Task: estimate the r²SCAN+U result for Li2MnF5 (space group C2/c).
Answer: highest phonon frequency 686 cm-1, highest longitudinal phonon frequency at gamma 686 cm-1, mean phonon frequency 306 cm-1, Debye temperature of the mean phonon frequency 587 K, widest phonon gap 32 cm-1 and zero point energy 56.9 meV/atom

Q: What does r²SCAN and r²SCAN+rVV10 give for CuAuAl2Te4 (space group I-4)?
A: The static dielectric constant is 11.3.

Task: estimate the r²SCAN+U result for SrMo3O6(PO4)2 (space group P21/m).
Answer: mean on site force constant (Sr) 90 N/m, mean on site force constant (Mo) 724 N/m, mean on site force constant (P) 995 N/m and mean on site force constant (O) 320 N/m

Task: estimate the r²SCAN result for orthorhombic MnCoSi (space group Pnma) (at 300 K) (remark: metallic, and in good metals electrons carry most of the heat; the lattice part leaves out scattering by electrons, so may be too high).
Answer: electronic thermal conductivity by Wiedemann Franz at 300 K (PBEsol) 13 W/(m K), lattice thermal conductivity (a) 11 W/(m K), lattice thermal conductivity (b) 14 W/(m K) and lattice thermal conductivity (c) 15 W/(m K)